Calculated properties

Nb2Mn3Fe (P63/mmc, no. 194) by DFT-r2SCAN -> density 8.11 g/cm³, cohesive energy 4.56 eV atom⁻¹, D(EF) 0.753 per eV per atom
TiNb2O5 (R-3, no. 148) by r²SCAN+U -> formation enthalpy -2.9 eV atom⁻¹
Ni6Ga3GeAs2 (Pmn21) by DFT-r2SCAN -> modulus of rigidity 62 GPa
Y2FeRu (I4/mmm, no. 139) by DFT-r2SCAN -> formation enthalpy 0.0 eV atom⁻¹
NiBTe3 (P-1, no. 2) by r²SCAN+rVV10 -> density 6.60 g/cm³, decomposition energy ΔEd (compound minus competing phases) 61 meV per atom, cohesive energy 3.83 eV atom⁻¹, D(EF) 0.34 per eV per atom
LiIr2B (P4/mmm, no. 123) by DFT-r2SCAN -> magnetization M 0.0 μ_B/atom
Mn2CuGa (P4/mmm) by DFT-r2SCAN -> E(lowest collinear) − E(noncollinear) 0.0 meV per magnetic atom, frozen-geometry noncollinear (NCL) energy gain 0.0 meV per magnetic atom, energy gain of noncoplanar order over the lowest coplanar or collinear state 0.0 meV per magnetic atom, stabilization energy of the most stable spin configuration found, collinear or not, relative to the trial's own configuration 0.0 meV per magnetic atom, net magnetic moment per magnetic atom with unconstrained spin directions 0.00 μ_B, net magnetization μ₀M with unconstrained spin directions 0.00 T
Ta4MnFe2Co3Si2 (Amm2) by DFT-r2SCAN -> formation enthalpy -0.4 eV atom⁻¹
PtWCl6 (Pmmm, no. 47) by r²SCAN+rVV10 -> average volume per atom 27 Å³ per atom
NbRuS4 (P-1, no. 2) by r²SCAN+rVV10 -> magnetization M 0.0 μ_B/atom
CsCl-type CsAu (Pm-3m, no. 221) by DFT-r2SCAN -> centroid of the occupied gold d states -2.25 eV
AsTeBr (F-43m, no. 216), (331) facet by r²SCAN+rVV10 -> surface energy 0.3 J/m^2